First-principles data

K9Ni5Sn5O19 (P1) by r²SCAN+U → modulus of elasticity in shear 57 GPa, elastic modulus 144 GPa
K₂La₂Se₃ (R3̄m, rhombohedral) by r²SCAN+rVV10 → modulus of elasticity in shear 7 GPa, elastic modulus 19 GPa
gallium monoxide (Imm2, orthorhombic) by r²SCAN → modulus of elasticity in shear 44 GPa, elastic modulus 110 GPa
MnTi₆C₃O₆ (P3̄1m, trigonal) by r²SCAN → modulus of elasticity in shear 83 GPa, elastic modulus 210 GPa
PbCdRu₂O₇ (Imma, orthorhombic) by r²SCAN → modulus of elasticity in shear 90 GPa, elastic modulus 228 GPa
Sc₆Ti₂₁C₂₆ (Fm3̄m, cubic) by PBEsol → modulus of elasticity in shear 157 GPa, elastic modulus 385 GPa
Ni₇PdSi₈ (P1̄, triclinic) by r²SCAN → modulus of elasticity in shear 87 GPa, elastic modulus 225 GPa
BeGeAs₂ (Pca2₁, orthorhombic) by r²SCAN → modulus of elasticity in shear 58 GPa, elastic modulus 139 GPa